## trigonal Ti4Mg2CN in P-3m1, No. 164
PET-MAD-S 1.6 (machine-learned potential) results
elastic stiffness c44: 48.74 GPa
ν_VRH: 0.235
longitudinal sound speed in the polycrystalline material: 7.189 km/s
aggregate shear-wave velocity VS: 4.232 km/s
Debye characteristic temperature from elastic data: 568.2 K

## (110) monoclinic TaCs2Br2I4 surface in C2/m, No. 12, film thickness 19.3 Å
HSE results
calculated electronic band gap: 0.00 eV

## rhombohedral ZnCo2RhSc4 in R-3m, No. 166, Pt replacing Rh, 1 in every 4 substituted
PBEsol+DMFT results
largest long-lived d-shell local moment in the paramagnetic state: 0.344 μB
largest instantaneous d-electron local moment: 1.472 μB

## rhombohedral YSiO in R-3m, No. 166, Sb replacing Si, 1 in every 14 substituted
vdW-DF-cx results
remark: doubtful: it includes the strain energy of another functional's geometry
ΔE_sub: 1.12 eV

## monoclinic CuPt5 in C2/m, No. 12
GGA-PBEsol results
lowest Γ-point phonon frequency excluding acoustic modes (imaginary reported as negative): 83.57 cm-1

## ZrPdSi in Pnma, Mn substituting for Pd, 1 in 8
GGA-PBEsol results
remark: doubtful: the moment doesn't fit the electron count, so bands are partly filled on this k-mesh
total spin magnetic moment of the cell: 2.796 μB
maximum local spin moment: 2.369 μB

## monoclinic calcium tungsten oxide in P2/c, No. 13, Mg replacing Ca, 1 in every 4 substituted
r²SCAN results
a: 5.029 Å
unit-cell parameter b: 5.810 Å
unit-cell edge length c: 5.100 Å
avg. dopant–NN distance (6 neighbors): 2.194 Å
volume change per atom: -2.505 %

## orthorhombic CdCa2AsSb in Cmc21, No. 36
HSEsol results
calculated smallest valence-to-conduction band gap at the same k-point: 1.260 eV
harmonic average of the effective mass of holes over crystal directions: 0.309 m_0

## monoclinic W2Nb2S3Se5 in Pm, No. 6, As replacing Se (site 1 of 5), 1 in every 10 substituted
r2SCAN+D3(BJ) results
a: 5.790 Å
unit-cell parameter b: 3.341 Å
unit-cell edge length c: 12.61 Å
avg. dopant–NN distance (3 neighbors): 2.550 Å
volume change per atom: -0.346 %

## In3GaAl3P7 in Cm, neutral In vacancy (site 1 of 3), 42-atom cell
r²SCAN results
calculated energy gap between occupied and unoccupied states: 0.000 eV

## TiNb3CN3 in R3m, (11-20) surface, 7.7 Å film
MS0 results
calculated electronic band gap: 0.00 eV

## Ti2AgCu3 in P3m1
GGA-PBEsol results
V/N: 14.0 Å3/atom

## (010) monoclinic AlGa4P3Sb2 surface in Cm, No. 8, film thickness 4.0 Å
HSE results
calculated electronic band gap: 2.28 eV

## hexagonal InNi3, Cd replacing In, 1 in every 6 substituted
r²SCAN results
a: 5.290 Å
unit-cell edge length c: 4.180 Å
avg. dopant–NN distance (12 neighbors): 2.650 Å
volume change per atom: 0.008 %

## hexagonal Mn3Ge
r²SCAN results
N(E) within ~0.4 eV of EF: 0.695 states/eV per atom
spin polarization near the Fermi level: -28.29 %
maximum local spin moment: 3.546 μB
experiment: ordered moment = 2.4 μB (D0_19, for Mn, 77 K, composition Mn3.4Ge)

## CsSc3Cu2Te6 in C2/m, neutral Sc-on-Te antisite (next to 3 Cu and 2 Sc), 36-atom cell, from the pure elements
HSE results
remark: doubtful: it includes the strain energy of another functional's geometry
E_f: 3.90 eV